{"compound": "BiIn2GaS6", "space_group": "P21/m", "system": "(001) surface, ending in S over S and Bi", "method": "r²SCAN+rVV10", "calculated surface band gap [eV]": 1.88}
{"compound": "fenaksite (FeKNaO10Si4)", "system": "(001)-oriented surface, O-terminated, with O and NaFe beneath", "method": "r²SCAN+U", "calculated surface band gap [eV]": 2.65}
{"compound": "AgIrO6Sr2 (010) surface", "space_group": "P-1, no. 2", "system": "O-terminated, with O and O beneath", "method": "r²SCAN", "calculated surface band gap [eV]": 0.38}
{"compound": "AuK2Sb (100) surface", "space_group": "Cmcm, no. 63", "system": "K-terminated, with AuSb beneath", "method": "r²SCAN+rVV10", "calculated surface band gap [eV]": 1.19}
{"compound": "orthorhombic CaO3Ti (001) surface", "space_group": "Pnma, no. 62", "system": "terminated by 2 O, with O beneath", "method": "r²SCAN", "calculated surface band gap [eV]": 2.71}
{"compound": "orthorhombic perovskite AlO3Sc (001) surface", "system": "terminated by 2 O, with O beneath", "method": "r²SCAN", "calculated surface band gap [eV]": 4.20}
{"compound": "weberite-type Gd3NbO7 (011) surface", "space_group": "C222_1, no. 20", "system": "O-terminated, with O and O beneath", "method": "r²SCAN", "calculated surface band gap [eV]": 3.12}
{"compound": "BaCoNd2S5 (101) surface", "space_group": "I4/mcm, no. 140", "system": "terminated by a half layer of S, with Nd beneath", "method": "r²SCAN", "remark": "4f levels left out", "calculated surface band gap [eV]": 0.76}
{"compound": "In2S7Sn3 (100) surface", "space_group": "P2_1/m, no. 11", "system": "S-terminated, with SnS beneath", "method": "r²SCAN", "calculated surface band gap [eV]": 0.57}
{"compound": "AsBBa3O3 (0001) surface", "space_group": "P6_3/mmc, no. 194", "system": "terminated by a half layer of As, with Ba beneath", "method": "r²SCAN", "calculated surface band gap [eV]": 0.23}
{"compound": "α-NaFeO2-type HfN2Sr (10-14) surface", "system": "N-terminated, with SrHf beneath", "method": "r²SCAN", "calculated surface band gap [eV]": 0.63}
{"compound": "PX-phase O3PbTi (100) surface", "system": "terminated by Pb (out of PbO), with O, O, O (out of PbO) and PbTi beneath", "method": "r²SCAN", "calculated surface band gap [eV]": 2.64}
{"compound": "K3NO3 (100) surface", "space_group": "I4cm, no. 108", "system": "K-terminated, with O beneath", "method": "r²SCAN", "calculated surface band gap [eV]": 0.32}
{"compound": "Cs2MnSnTe4 (001) surface", "space_group": "Fddd, no. 70", "system": "Cs-terminated, with 2 Te beneath", "method": "r²SCAN+rVV10", "calculated surface band gap [eV]": 1.16}
{"compound": "IrSeSi (010) surface", "space_group": "P2_1/c, no. 14", "system": "Si-terminated, with Se beneath", "method": "r²SCAN", "calculated surface band gap [eV]": 0.44}
{"compound": "CuAu-I ordered In0.5Ga0.5As (001) surface", "system": "terminated by a half layer of In, with As beneath", "method": "r²SCAN+rVV10", "calculated surface band gap [eV]": 0.35}
{"compound": "Br9Cs3In2 (10-10) surface", "space_group": "P6_3/mmc, no. 194", "system": "terminated by a half layer of Cs, with Br beneath", "method": "r²SCAN+rVV10", "calculated surface band gap [eV]": 2.72}
{"compound": "LaAg2InF8", "space_group": "P2/m", "system": "(101) surface, ending in F over F and 2 F", "method": "r²SCAN", "calculated surface band gap [eV]": 1.77}
{"compound": "FO4PV (011) surface", "space_group": "P-1, no. 2", "system": "O-terminated, with F and PO beneath", "method": "r²SCAN+U", "calculated surface band gap [eV]": 1.11}
{"compound": "Ca3GaNa3P4 (11-20) surface", "space_group": "P6_3mc, no. 186", "system": "terminated by Na (out of NaCaP), with CaP (out of NaCaP) and NaCaGaP2 beneath", "method": "r²SCAN", "calculated surface band gap [eV]": 1.14}
{"compound": "GeO8P2Pb (100) surface", "space_group": "C2/c, no. 15", "system": "terminated by a half layer of Pb, with O beneath", "method": "r²SCAN", "calculated surface band gap [eV]": 4.60}
{"compound": "BaH2O4Sn2 (001) surface", "space_group": "P2_1/m, no. 11", "system": "Sn-terminated, with Sn and H beneath", "method": "r²SCAN+rVV10", "calculated surface band gap [eV]": 2.20}
{"compound": "AsBBaO5 (10-10) surface", "space_group": "P3_121, no. 152", "system": "O-terminated, with O and BaAs beneath", "method": "r²SCAN", "calculated surface band gap [eV]": 4.32}
{"compound": "Mg2B2O5", "space_group": "P-1", "system": "(10-1) surface, ending in O over Mg", "method": "r²SCAN", "calculated surface band gap [eV]": 4.79}